r2SCAN+SOC run on CaAg2V4O12 in P4/nbm, n-type carriers (remark: The electrons are so heavy that they may hop rather than move in bands, which the calculation assumes) finished: Seebeck coefficient S at T = 600 K and doping concentration 1e+18 cm⁻³ = -774 μV K⁻¹, Seebeck coefficient S at T = 600 K and doping concentration 1e+19 cm⁻³ = -576 μV K⁻¹, Seebeck coefficient S at T = 600 K and doping concentration 1e+20 cm⁻³ = -377 μV K⁻¹, Seebeck coefficient S at T = 600 K and doping concentration 1e+21 cm⁻³ = -178 μV K⁻¹